elemental silicon, H interstitial defect adjacent to a N interstitial defect, charge 0, C1 symmetry, local vibrational mode: the 2nd highest of 4, a bend or wag of H across its bond to N by PBEsol at r²SCAN's lattice (remark: the structure may be metastable in r2SCAN) → ω_harm (64-site cell, 1 k-point) 1170 cm^-1
amorphous SiO2 with a surface OH density of 4.1 nm⁻², band of the antisymmetric Si-Cl stretch of Cl bonded to Si (mixed with the skeletal bend at Si bonded to three Cl and O; the lower in wavenumber of 2 such; one mode per cell) at the reacting site after the step O-H* + SiCl4 → O-SiCl3* + HCl, 1.5 nm² cell by rev-vdW-DF2 (remark: such values missed their lab check in r2SCAN+rVV10; one small patch, and a learned potential made the glass; the product may have lower forms) → harmonic frequency 574 cm^-1